Computed values

formula; space group; system; theory; result
Mo2IrSi3; P4/mmm; +2% biaxial strain in the (110) plane; vdW-DF-cx; "density of states within about 0.2 eV of the Fermi level 0.666 states/eV per atom; energy relative to the unstrained cell 10.25 meV/atom; mean in-plane stress, positive in tension 5.476 GPa"
TlPO4; Cmcm; -; SOGGA11; calculated smallest direct gap 1.611 eV